Calculated properties

CH$_{3}$CH$_{2}$OH* → CH$_{3}$CHOH* + H* on Rh(111) precovered with 9.9 CO/nm², cell cross-section 1.01 nm^2 / r²SCAN+rVV10//rev-vdW-DF2 (remark: the same calculation in rev-vdW-DF2 missed its lab check on clean surfaces' barriers; the barrier may be too high, as the path starts above the reactants' lowest state; the barrier may be too low, as DFT didn't follow the whole path; the slab's lower magnetic state isn't used) / E$_{a}$ from the adsorbed reactant: 0.72 eV
MoOF$_{3}$* → MoOF$_{2}$* + F* on Mo(110) / r²SCAN+rVV10//rev-vdW-DF2 (remark: the same calculation in rev-vdW-DF2 missed its lab check) / E$_{a}$ from the adsorbed reactant: 0.38 eV
CH$_{3}$OH* → CH$_{2}$OH* + H* on the Si-terminated NbSi$_{2}$(10$\bar{1}$2) surface / r²SCAN+rVV10//rev-vdW-DF2 (remark: the same calculation in rev-vdW-DF2 missed its lab check) / E$_{a}$ from the adsorbed reactant: 1.33 eV / E$_{TS}$ relative to the gas-phase reactant: 0.64 eV
surface reaction CH$_{3}$CH(CH$_{3}$)NCHCHNH_ads → CH$_{3}$CH(CH$_{3}$)NCHCHN_ads + H_ads on NiSi(111), Ni/Si termination / rev-vdW-DF2 (remark: this method missed its lab check; the surface itself rearranges) / E$_{a}$ from the adsorbed reactant: 1.27 eV
the reaction Me-amd* → CH3NC(CH3)NCH2* + H* on Al/Co-terminated CoAl(110), Me-amd: N,N'-dimethylacetamidinate / r²SCAN+rVV10//rev-vdW-DF2 (remark: the same calculation in rev-vdW-DF2 missed its lab check; the energy of spin polarization is rev-vdW-DF2's; the program warned about an electronic state; the slab's lower magnetic state isn't used) / E$_{a}$ from the adsorbed reactant: 0.33 eV
MoCl$_{5}$* → MoCl$_{4}$* + Cl* on H-precovered, Si-terminated tetragonal MoSi$_{2}$(112) (7.3 H/nm²), cell cross-section 1.24 nm^2 / rev-vdW-DF2 (remark: this method missed its lab check on clean surfaces' barriers; the layer rearranges into a higher form than its reference, and a lower one may exist; it may split as it lands; the surface itself rearranges) / E$_{a}$ from the adsorbed reactant: 0.48 eV
CH$_{3}$CO* → CH$_{3}$C* + O* on Ru(10$\bar{1}$5) / rev-vdW-DF2 (remark: this method missed its lab check) / E$_{a}$ from the adsorbed reactant: 0.57 eV
the reaction CH3CH2CHC* → CH3CHCHC* + H* on Al/Ni-terminated NiAl(110) / RPBE//rev-vdW-DF2 / E$_{a}$ from the adsorbed reactant: 1.20 eV
CH$_{3}$Cl(a) → CH$_{3}$(a) + Cl(a) on the Si-terminated (111) face of TiSi$_{2}$, Strukturbericht C54 / r²SCAN+rVV10//rev-vdW-DF2 (remark: the same calculation in rev-vdW-DF2 missed its lab check) / E$_{a}$ from the adsorbed reactant: 1.06 eV / E$_{TS}$ relative to the gas-phase reactant: 0.72 eV
SiH$_{2}$F$_{2}$* → SiHF$_{2}$* + H* on Ir(211) / optB88-vdW//rev-vdW-DF2 (remark: the same calculation in rev-vdW-DF2 missed its lab check; it probably has a faster way to split; the saddle is mainly another motion than the bond's breaking) / E$_{a}$ from the adsorbed reactant: 0.07 eV / E$_{TS}$ relative to the gas-phase reactant: -0.31 eV
BH$_{2}$* → BH* + H* on Co(0001) / RPBE//rev-vdW-DF2 / E$_{a}$ from the adsorbed reactant: 0.18 eV
Al(CH$_{3}$)ClI* → Al(CH$_{3}$)Cl* + I* on the Al-terminated Al$_{3}$Ta(110) surface / RPBE//rev-vdW-DF2 / E$_{a}$ from the adsorbed reactant: 0.27 eV / E$_{TS}$ relative to the gas-phase reactant: -0.91 eV
NH$_{3}$* → NH$_{2}$* + H* on the N-terminated ε-TaN(10$\bar{1}$1) surface / optB88-vdW//rev-vdW-DF2 (remark: the same calculation in rev-vdW-DF2 missed its lab check) / E$_{a}$ from the adsorbed reactant: 0.85 eV / E$_{TS}$ relative to the gas-phase reactant: -0.87 eV
reaction Ti(N(CH3)2)2CpN* → Ti(N(CH3)2)CpN* + N(CH3)2* on N/Ti-terminated TiN(100) / RPBE//rev-vdW-DF2 (remark: the saddle has no imaginary mode on a rigid slab; the barrier may be too low, as DFT didn't follow the whole path) / E$_{a}$ from the adsorbed reactant: 0.17 eV
reaction acac* → CH3C(O)CHC(CH2)O* + H* on Si-terminated CoSi2(111), acac: acetylacetonate / optB88-vdW//rev-vdW-DF2 (remark: the same calculation in rev-vdW-DF2 missed its lab check) / E$_{a}$ from the adsorbed reactant: 0.65 eV
dissociation of cyclic CH(SiH)CHCHCHCH* into (Cp)* + SiH* on Co/Si-terminated CoSi(100) / RPBE//rev-vdW-DF2 / E$_{a}$ from the adsorbed reactant: 0.63 eV
CH$_{2}$NH$_{2}$* -> CHNH$_{2}$* + H* on PtSi(011) with Si termination, in the b < a < c setting / optB88-vdW//rev-vdW-DF2 (remark: the same calculation in rev-vdW-DF2 missed its lab check) / E$_{a}$ from the adsorbed reactant: 1.10 eV
the reaction CO2* → CO* + O* on Si-terminated IrSi(011) (axes b < a < c) / rev-vdW-DF2 (remark: this method missed its lab check) / E$_{a}$ from the adsorbed reactant: 0.63 eV / E$_{TS}$ relative to the gas-phase reactant: -0.34 eV
reaction Hdmap* → dmap* + H* on Ni(111), Hdmap: 1-dimethylamino-2-propanol, dmap: 1-dimethylamino-2-propoxide / optB88-vdW//rev-vdW-DF2 (remark: the same calculation in rev-vdW-DF2 missed its lab check) / E$_{a}$ from the adsorbed reactant: 0.70 eV / E$_{TS}$ relative to the gas-phase reactant: -0.55 eV
the reaction (CH3)3CNH2* → CH3C(CH2)(CH3)NH2* + H* on Cu(111) / rev-vdW-DF2 (remark: this method missed its lab check) / E$_{a}$ from the adsorbed reactant: 1.48 eV / E$_{TS}$ relative to the gas-phase reactant: 0.58 eV
CH$_{3}$C(CH$_{2}$)C(CH$_{2}$)CH$_{2}$_ads → CH$_{2}$C(CH$_{2}$)C(CH$_{2}$)CH$_{2}$_ads + H_ads step on the Ru/Si-terminated surface of CsCl-type RuSi(110) / rev-vdW-DF2 (remark: this method missed its lab check) / E$_{a}$ from the adsorbed reactant: 0.92 eV
the reaction Si2H6* → SiH3SiH2* + H* on Si-terminated TaSi2(10-12) / r²SCAN+rVV10//rev-vdW-DF2 (remark: the same calculation in rev-vdW-DF2 missed its lab check; an adsorbate has partly split; it probably has a faster way to split; the saddle is mainly another motion than the bond's breaking; further bonds break past the saddle) / E$_{a}$ from the adsorbed reactant: 0.21 eV
CNH* → NH* + C* on Si-terminated NiSi$_{2}$(111) / r²SCAN+rVV10//rev-vdW-DF2 (remark: the same calculation in rev-vdW-DF2 missed its lab check; the surface itself rearranges) / E$_{a}$ from the adsorbed reactant: 1.88 eV